crystal  space group  functional  calculated energy gap [eV]
Ca2MgTe2S  Immm, #71  DD-r2SCANH  3.31